tetragonal CdSnWO6 (P42nm, No. 102) was studied in r2SCAN+rVV10, where its volume equals 12.3 Å³ per atom.

Within SevenNet-l3i5 (machine-learned potential), rhombohedral Sc6TaO12 (R-3, No. 148) is found to have a volume of 11.7 Å³ per atom.

Within DFT-PBEsol, orthorhombic Cd2HgTe3 (Cmc21, No. 36) is found to have a volume of 34.3 Å³ per atom.

tetragonal Ca4CdCu3O8 (I4/mmm, No. 139) was studied in DFT-PBEsol, where its volume equals 12.1 Å³ per atom.

monoclinic Sc2Se3 (P21/m, No. 11) was studied in PET-OMAD-S (machine-learned potential), where its volume equals 23.7 Å³ per atom.

Within DFT-PBEsol, BaCa2PSb (P4mm) is found to have a volume of 36.8 Å³ per atom.

Within r2SCAN+SOC, tetragonal BaSr4Zn (P4/mmm, No. 123) is found to have a volume of 48.1 Å³ per atom.

Within HISS, MgCd3Ga5 (Fmm2) is found to have a volume of 19.8 Å³ per atom.